compound; space group; functional; result
Sm2OSeF2; P6_3/m, No. 176; r²SCAN; "elastic stiffness constant C11 150 GPa; elastic stiffness constant C12 58.0 GPa; elastic stiffness constant C13 59.9 GPa; elastic stiffness constant C33 199 GPa; elastic stiffness constant C44 52.3 GPa"
TlSrUCl6; P-31c, No. 163; HSE; calculated minimum direct energy gap 3.11 eV
Sr2BN2I; P21/m; r2SCAN shifted to the HSE06 gap; "n_b(589 nm) 1.91; 589 nm refractive index for polarization 5° off the c-axis 1.95; 589 nm index of refraction with vibration direction approximately normal to (100) 2.00"
VMnFeSi; F-43m, No. 216; r²SCAN; ΔH_f -0.41 eV atom⁻¹
Rb2PbF6; P-3m1, No. 164; r²SCAN; "principal component of the electric field gradient at the fluorine site 13.1 ×10²¹ V/m²; EFG asymmetry parameter η at the F site 0.06"
BaAc2H8; Immm, No. 71; r²SCAN; average electron effective mass 1.10 m_e
FeC3O3Se; P-1; r2SCAN+rVV10; net magnetization 0.00 Bohr magnetons per atom
Ca2IrIn8; P4/mmm; r²SCAN; "plasma frequency ω_p 4.68 eV; square root of the mean-square Fermi velocity 7.36 ×10⁵ m/s; ρλ 17.6 ×10⁻¹⁶ Ω m²; lowest free-carrier plasma energy 3.78 eV; plasma frequency along the direction where it is highest 5.07 eV; figure of merit ρλ along the optimal transport axis 15.4 ×10⁻¹⁶ Ω m²"
SrBiO2F; P21/m; r2SCAN + SOC; "valence-band spin-splitting energy 0.00 meV; spin-splitting parameter α of the valence band 0.00 eV Å; conduction-band spin splitting 0.00 meV; coefficient α of the linear-in-k spin splitting in the conduction band 0.00 eV Å"
MnSb4Se7; Cm; r2SCAN+rVV10; "manganese 3d occupation number per atom 5.3; Mn 3d-band center vs. VBM (occupied states) -3.16 eV; antimony 5s occupation number per atom 1.9; Sb 5s-band center vs. VBM (occupied states) -8.68 eV; antimony 5p occupation number per atom 2.5; selenium 4p occupation number per atom 4.6"
FeNi4Zn; C2/m, No. 12; r²SCAN; N(E_F) 0.89 per eV per atom
Cs2CoAt4; P2_1/m, No. 11; r2SCAN+rVV10; "principal component of the electric field gradient at the cobalt site 0.74 ×10²¹ V/m²; EFG asymmetry parameter η at the Co site 0.36; magnitude of e²qQ/h at the Co site 7.54 MHz; frequency of the uppermost Co NQR line 1.60 MHz"
Ti12In3Al; P4/mmm, No. 123; r²SCAN; N(E_F) 0.71 per eV per atom
WPd12; Im-3, No. 204; r²SCAN; "W 5d contribution to N(E_F) in states per eV per W atom 0.29; Pd 4d contribution to N(E_F) in states per eV per Pd atom 0.73"
Sc2Mo4Ni3C3; C2/c, No. 15; r²SCAN; N(E_F) 0.68 per eV per atom
Na2Cr2O7; P-1, No. 2; r2SCAN shifted to the HSE06 gap; "direct optical absorption onset E_onset at 1 μm⁻¹ 4.10 eV; calculated E_onset − E_g 0.08 eV; direct optical absorption onset E_onset at 10 μm⁻¹ 4.21 eV; α_direct at λ = 589 nm 0.00 per μm; η_max of an ideal 0.5 μm thick solar cell (direct transitions only) 0.0 %"